{"formula": "La3 Pt4 Zn4", "sg": "No. 71", "xc": "PET-OMAD-S (machine-learned potential)", "average volume per atom [Å³/atom]": 20}
{"formula": "Ba1 F1 Sb1 Se2", "sg": "No. 14", "xc": "SevenNet-0+D3(BJ) (machine-learned potential)", "remark": "without LO-TO splitting", "highest-frequency Γ mode without LO–TO splitting [1/cm]": 271}
{"formula": "Cu1 Ga1 Y2", "sg": "No. 225", "case": "(110) surface plane, slab thickness = 4.9 Å", "xc": "PBEsol", "remark": "doubtful", "work function φ [eV]": 3.5}
{"formula": "Pt5Se8Te2", "sg": "P3m1", "case": "neutral Pt vacancy (site 1 of 5), 45-atom cell, from the pure elements", "xc": "rVV10", "formation enthalpy [eV]": 2.4}